{"compound": "Rb3Mg2H7", "space_group": "I4/mmm", "method": "r²SCAN", "remark": "the crystal is unstable", "H2 release energy [eV per molecule]": 0.99}
{"compound": "Dy4NiZn(511) surface", "space_group": "F-43m", "system": "non-spin-polarized", "method": "r²SCAN", "surface energy σ [J/m²]": 1.20}
{"compound": "Fe2CoAl4", "space_group": "I4/mmm", "method": "r²SCAN", "largest local moment [μB]": 1.87, "magnetisation μ_0M [T]": 0.27, "Fermi-level spin polarization magnitude [%]": 5}
{"compound": "AgZnInTe3", "space_group": "Cm", "method": "the RPA on the bulk modulus (on r2SCAN's orbitals)", "B_0 (RPA) [GPa]": 46}